Ca2Cd4Zn3Ga [P-4m2] / MACE-MPA-0 (machine-learned potential) / G_Hill 7.32 GPa / Young's modulus (Voigt–Reuss–Hill average) 20.72 GPa / single-crystal elastic constant C11 43.49 GPa / single-crystal elastic constant C12 37.10 GPa / single-crystal elastic constant C13 37.34 GPa / single-crystal elastic constant C33 67.01 GPa
Au4Ag3CdIn [P-1], P-1 order with 100% unlike pairs / PET-OMat-S (machine-learned potential) / G_Hill 18.68 GPa / Young's modulus (Voigt–Reuss–Hill average) 52.81 GPa / highest Γ-point phonon frequency of the simulation cell 144.8 1/cm / total-energy difference E − E(ordered Cm) -1.165 meV/atom / polycrystalline Poisson's ratio ν (Hill average) 0.413 / longitudinal wave velocity of the polycrystalline aggregate 3.086 km s⁻¹